crystal; symmetry; case; functional; remark; result
K2SrZn2Se3S; P-1, #2; -; DFT (PBEsol); doubtful: it relaxed to a cell whose proportions differ from the given one's by over 8%; "orientationally averaged effective hole mass (harmonic average) 0.791 m_e; relative energy vs. Cm ordering -10.89 meV per atom"
PbSnO3; I4/mcm, #140; -0.75% equibiaxial strain in (001); rMS-RPBEl; -; "E_strain 1.512 meV per atom; mean biaxial stress (tension positive) -1.900 GPa"
SiH3F; P21/c, #14; +0.75% shear deformation between [001] and [010]; rVV10; -; average electron effective mass 0.80 m_e
Hf3NbO8; Cmmm, #65; +1% uniaxial deformation along [001]; r2SCAN meta-GGA; doubtful: a missing or small moment may come from starting with too little spin, or none; density of electronic states g(E) within roughly 0.4 eV on either side of the Fermi level 0.408 states/eV per atom